[RPBE on rescaled PBEsol geometries] cubic copper in Fm3̄m, #225, adsorbed atomic I on the (111) surface, one iodine atom per 7.6 Å of close-packed B ledge (triangular microfacet), attached to 2 Cu at the ledge's edge, 2 in the terrace and 1 at the ledge's foot, on an unreconstructed (332) vicinal face with 11.7 Å terraces (remark: not checked against measurements): E − E(most stable terrace site) = 0.05 eV